r2SCAN+rVV10 predicts that the band of the torsion of OH bonded to Si (one mode per cell) at the reacting site before the step O-H* + Hf(NEtMe)4 → O-Hf(NEtMe)3* + HNEtMe on a-SiO2 terminated by OH at an areal density of 4.1 nm⁻² (in-plane cell area of 1.5 nm²) (remark: not checked against measurements; one small patch, and a learned potential made the glass; less sure, as it couples to atoms that were held) has an integrated IR absorption intensity per cell, polarised along the surface normal of 22 km/mol.
r2SCAN predicts that an H atom (neighbours In at 1.87 Å (which has 4 O), In at 2.03 Å (5 O); nearest O at 2.63 and 2.63 Å) at interstitial H (charge -1; as H on metal; nearest metals In at 1.9 Å, In at 2.0 Å, In at 2.7 Å, In at 2.9 Å and In at 3.4 Å) in a-InZnO (In:Zn = 5:1) (remark: such values missed their lab check, which had only other elements; a learned potential made the glass; usually not the lowest form at this charge; includes a lasting rearrangement of the glass) has a ²H quadrupole coupling C_Q (eQV_zz/h) of 0.049 MHz and an electric field gradient asymmetry parameter of 0.35.
PBE0-D3(BJ)/SMD//B3LYP-D4 with 12 explicit outer waters gives [Ga(OH)3(H2O)2] = [Ga(OH)4]⁻ + H2O + H⁺ in water (remark: the same calculation in ωB97M-V/SMD missed its lab check; the method's mean absolute error on like measurements is 2.2 log units) a negative base-10 logarithm of the acid dissociation constant at 25 °C of 3.4.
r2SCAN+rVV10 gives SrHfO3 with the perovskite structure (coherently strained (001) film, biaxial ε_∥ = -3%, I4/mcm symmetry) (remark: not checked against measurements) an O character of the VBM of 0.93, a Hf character of the VBM of 0.05, a normalized projection of the CBM onto Hf atoms of 0.80, a normalized projection of the CBM onto Sr atoms of 0.12 and a normalized projection of the CBM onto O atoms of 0.08.
PBE0-D3(BJ)//ωB97X-D3(BJ) predicts that the gas-phase dissociative ionization e⁻ + TaMe → Ta + CH3⁺ + 2 e⁻ (remark: not checked against measurements; an atom's spin-orbit lowering may be too small) has a thermochemical threshold at 0 K of 12.53 eV.
r2SCAN predicts that brittle cleavage along a (0001) sheet of Ti solutes occupying Ru lattice sites in Ru (P63/mmc) (Γ_Ti = 3.95 nm⁻² (1 per 4 primitive 2D cells), cell charge q = 0, cleaved between atomic planes spaced by 2.13 Å) (remark: not checked against measurements) has a relaxed work of separation W_sep (both surfaces combined) of 5.60 J/m^2.
rev-vdW-DF2 predicts that CH3N(CH2)CHCHN(CH3)CH3 adsorbed on Ni-terminated δ-Ni2Si(100) (axes b < a < c) (remark: this method missed its lab check) has an E_form (ref. CH4(g), NH3(g), H2(g)) of 4.80 eV.
PBEsol gives the Σ13 (510) symmetric tilt boundary about [001] in RhAl with the CsCl structure (remark: not checked against measurements) a grain boundary energy of 1.317 J/m^2.